DFT results

With DFT-HSE06, we obtain for monoclinic Hg$_{2}$ZnCdS$_{4}$ in Cm (1/1 superlattice) a V/N of 24 Å^3/atom.

Calculations on Fe6Sc2N in P4/mmm with DFT-HSE06 yield a largest atomic spin magnetic moment of 2.666 μ_B.

Calculations on cubic NbCo$_{4}$Cu in F$\bar{4}$3m with DFT (LDA) yield a computed E$_{g}$ of 0.0 eV.

With TM, we obtain for orthorhombic AgRuRh$_{2}$Co$_{2}$ in Pmm2 (1/1 superlattice) a net magnetization of 0.8 μB/atom.

With r2SCAN+SOC, we obtain for trigonal Ti$_{6}$AlSn in P$\bar{3}$m1 (2/2 superlattice) a mean density of states in a window of roughly ±0.4 eV centred on E$_{F}$ of 0.970 states/eV per atom.

With DFT-r2SCAN, we obtain for orthorhombic MnPd$_{2}$Ge in Cmcm (remark: doubtful: it includes the strain energy of another functional's geometry) an enthalpy of formation of -0.5 eV/atom.

With DFT-r2SCAN, we obtain for GdLuCu2Si2 in P-3m1 (1 + 1 superlattice) a mean density of states in a window of roughly ±0.4 eV centred on E$_{F}$ of 0.337 states/eV per atom, a spin polarisation of the electronic states near the Fermi level of 28.91 % and a largest atomic spin magnetic moment of 6.845 μ_B.

With DFT-PBEsol, we obtain for rhombohedral VCoNiSi$_{3}$ in R3m a V/N of 13 Å^3/atom.

Measurements on Ta4FeP (P4/mcc) find a = 6.101, c = 5.006 Å (Nb4CoSi type, X-ray diffraction) and a density of 14.45 g/cm³ (Nb4CoSi type, X-ray density, X-ray diffraction). With DFT-PBEsol, we obtain for Ta4FeP in P4/mcc a lattice parameter along the a axis of 6.059 angstrom, a lattice constant c of 5.031 angstrom, a D$_{calc}$ of 14.58 g/cm³, an average nearest-neighbour interatomic distance of 2.539 angstrom and a mean separation ⟨d⟩ between iron and its 10 closest neighbors of 2.544 angstrom.

Calculations on tetragonal Fe$_{6}$ScAlN in P4mm (1/1 superlattice) with DFT-PBEsol yield a D$_{calc}$ of 6.968 g/cm³, an average nearest-neighbour interatomic distance of 2.172 angstrom, a lattice parameter along the a axis of 3.759 angstrom, a lattice constant c of 7.099 angstrom, a mean separation ⟨d⟩ between scandium and its 12 closest neighbors of 2.674 angstrom and a mean separation ⟨d⟩ between aluminum and its 12 closest neighbors of 2.552 angstrom.

With MACE-MPA-0 (machine-learned potential), we obtain for wolframite-type ScNbO4 in P2/c a V/N of 12 Å^3/atom.

Calculations on cubic Nb$_{3}$Sn with DFT-PBEsol yield a mean density of states in a window of roughly ±0.4 eV centred on E$_{F}$ of 1.184 states/eV per atom.